Zn₆S₂Se₃Te (space group Cm), P_Se center (site 2 of 3), 1 of 9 replaced by DFT (LDA) (remark: doubtful: it includes the strain energy of another functional's geometry) → substitution energy 1.58 eV
Ag₃Cu (space group P4/nmm), Zn_Ag center (site 3 of 3), 1 of 24 replaced by DFT-PBEsol → substitution energy -0.30 eV
Sn₂AsTe (space group R3m) by PET-MAD-S 1.6 (machine-learned potential) (remark: without LO-TO splitting) → highest-frequency Γ mode without LO–TO splitting 163 cm-1
Ge₄STe₃ (space group Cm), P_Te center (site 1 of 4), 1 of 12 replaced by DFT-r2SCAN → calculated energy of the lowest unoccupied state relative to the highest occupied state 0.000 eV
NiAl3 (space group Pmmm), Ga substituting for Al (next to 10 Al and 2 Ni), 1 in 24 by DFT-PBEsol → D(E) averaged from about 0.4 eV below to about 0.4 eV above EF 0.375 states/eV per atom
ZrTe₃ (space group P2₁/m), two-dimensional structure, 3-layer stack by r2SCAN+D3(BJ) → mean nearest-neighbour (NN) spacing 2.888 angstrom, thickness t measured between outermost atomic centres 26.98 angstrom, mean interlayer distance 10.10 angstrom
BaCa₂ZnSe₄ (space group Cmcm) by DFT-r2SCAN → lattice parameter a 4.214 angstrom, unit-cell parameter b 14.27 angstrom, lattice parameter c 14.58 angstrom
LuCu₂O₄ (space group I4₁/a), neutral v_Cu center, supercell size: 28 atoms by DFT-PBEsol → D(E) averaged from about 0.4 eV below to about 0.4 eV above EF 0.307 states/eV per atom, spin polarisation in the vicinity of the Fermi level 8.25 %, total magnetization of the cell 0.652 Bohr magnetons, highest spin moment of any atom 0.202 Bohr magnetons
La₁₈Ir₃Co₂Ni (space group P1̄) by SG4 (remark: doubtful: it includes the strain energy of another functional's geometry) → enthalpy of mixing ΔH_mix from the R3̄ end members La₆IrCo and La₆IrNi -0.165 meV per atom
ZrNb₂C₂(100) surface (space group Immm), slab thickness = 9.7 Å by BEEF-vdW → D(E) averaged from about 0.2 eV below to about 0.2 eV above EF 0.458 states/eV per atom
HgZn₇S₈ (space group P3m1), neutral Hg_Zn center (site 4 of 7), supercell size: 48 atoms by DFT-PBEsol → calculated largest eigenvalue gap in the neighborhood of the Fermi level 0.964 eV, calculated energy of the lowest unoccupied state relative to the highest occupied state 0.964 eV
La₅NS₄(110) surface (space group I4/mmm), slab thickness = 8.6 Å by r2SCAN+rVV10 → γ_surf 0.70 J/m2
B3Si (space group C2/m, #12), Zn at the B position (site 4 of 4), 1 out of 48 by DFT-r2SCAN → lattice parameter a 10.55 angstrom, unit-cell parameter b 12.58 angstrom, lattice parameter c 6.264 angstrom, mean dopant-site bond length (CN = 6) 2.069 angstrom, change in average atomic volume 1.585 %
Au₂Cu₃ (space group R3̄m), neutral v_Cu center, 35-atom simulation cell, Cu-rich chemical potentials by MACE-MPA-0 (machine-learned potential) → formation energy 0.39 eV
Rh₂PdZn₃ (space group P4/mmm), neutral Hᵢ center, 24-atom host supercell, chemical potentials taken from the elemental phases by GAM (remark: doubtful: it includes the strain energy of another functional's geometry) → formation energy 0.73 eV
Ca2RuNiGe2 (space group P-4m2), Ir substituting for Ru, 1 in 4 by AM05 → D(E) averaged from about 0.4 eV below to about 0.4 eV above EF 0.655 states/eV per atom
PuO₂ (space group Fm3̄m), F_O center, 1 of 16 replaced by DFT-HSE06 → total magnetization of the cell 33 Bohr magnetons, highest spin moment of any atom 3.842 Bohr magnetons
AuAgF₆ (space group P312), Cd_Ag center, 1 of 6 replaced by DFT-r2SCAN → substitution energy -2.56 eV
Hf₄AuGeN₂ (space group P6̄m2), Ga_Au center, 1 of 4 replaced by r2SCAN+SOC (remark: doubtful) → D(E) averaged from about 0.4 eV below to about 0.4 eV above EF 0.356 states/eV per atom
Sr₃Lu₄O₉ (space group R3), Y_Lu center (site 3 of 4), 1 of 8 replaced by DFT-PBEsol → substitution energy -0.11 eV
Ga₇P₅Sb₂ (space group Cm) by DFT-r2SCAN → lattice parameter a 6.911 angstrom, unit-cell parameter b 11.97 angstrom, lattice parameter c 23.01 angstrom
NiTi (space group Pnma), (100) surface, 10.2 Å film by SevenNet-l3i5 (machine-learned potential) → γ_surf 1.37 J/m2
In6P2AsSb3 (space group Pmm2), Pb substituting for In (site 6 of 6), 1 in 12 by SCAN+rVV10 (remark: doubtful: it includes the strain energy of another functional's geometry) → substitution energy 1.16 eV
Mg₄ScRh₅ (space group P4/mmm) by DFT-HSE06 (remark: doubtful: it includes the strain energy of another functional's geometry) → formation energy per atom -0.77 eV per atom